When Ag1 Cd1 In1 S3 (#8) is calculated with an NMR calculation (GIPAW in r2SCAN-L), the ¹¹³Cd CSA span Ω (Herzfeld–Berger convention) is 179.1 ppm.